MACE-MPA-0 (machine-learned potential) predicts that Fe2CrCSn (space group P4/mmm) has a C44 of 64.31 GPa, a Poisson's ratio (Voigt–Reuss–Hill average) of 0.267, a longitudinal sound velocity vl (polycrystalline) of 5.762 km/s, a transverse wave speed cT in a polycrystalline solid of 3.247 km/s and a Debye temperature derived from elastic moduli of 470.4 K.